| Crystal | Symmetry | Case | Theory | Remark | Result |
|---|---|---|---|---|---|
| Ni₃Co₅Fe₈ | P2/m | +1.6% (001) biaxial strain | EAM (force field) | doubtful: it relaxed to a cell whose proportions differ from the given one's by over 8% | E_strain 3.047 meV per atom; average in-plane stress (tensile positive) 2.695 GPa |
| GeSi₂ | Cm | [001] axis strained by +1.5%, remaining dimensions unchanged | GFN1-xTB (tight binding) | - | E_strain 1.939 meV per atom; uniaxial normal stress (compression negative) 1.808 GPa |
| BaSrTi2O6 | Fm-3m | +1.5% biaxial strain in the (001) plane | GGA-PBE | - | E_strain 5.241 meV per atom; average in-plane stress (tensile positive) 4.579 GPa |
| ZnHgSSe | P3m1 | -0.8% (0001) biaxial strain | GGA-PBEsol | - | E_strain 1.032 meV per atom; average in-plane stress (tensile positive) -0.797 GPa |
| CuAu-ordered Ga₂PAs | - | +0.5% axial strain in the [001] direction | GGA-PBEsol | - | E_strain 0.117 meV per atom; uniaxial normal stress (compression negative) 0.445 GPa |
| Ni₂Co | P-3m1 | +4.5% [1-100]/[0001] shear strain | PET-OMat-S (machine-learned potential) | - | E_strain 5.301 meV per atom; shear stress τ 3.406 GPa |
| Cd2STe | P3m1 | -0.75% biaxial strain in the (0001) plane | PET-OMAD-S (machine-learned potential) | - | E_strain 0.824 meV per atom; average in-plane stress (tensile positive) -0.604 GPa |
| ScCu2GaO4 | P-3m1 | -1.5% biaxial strain in the (0001) plane | GGA-PBE | - | E_strain 4.041 meV per atom; average in-plane stress (tensile positive) -3.654 GPa |
| MoW₂O₉ | Cmmm | [001] axis strained by +1.5%, remaining dimensions unchanged | MACE-MPA-0 (machine-learned potential) | - | E_strain 5.281 meV per atom; uniaxial normal stress (compression negative) 7.051 GPa |
| Ti₂ZrHfO₈ | C222 | [010] axis strained by +2%, remaining dimensions unchanged | GGA-PBEsol | - | E_strain 3.081 meV per atom; uniaxial normal stress (compression negative) 4.234 GPa |
| cubic perovskite STO | - | -1.6% axial strain in the [111] direction | GGA-PBEsol | - | E_strain 2.845 meV per atom; uniaxial normal stress (compression negative) -4.663 GPa |
| trigonal tellurium | - | -2% (0001) biaxial strain | PBEsol+D3(BJ) | - | E_strain 4.351 meV per atom; average in-plane stress (tensile positive) -1.165 GPa |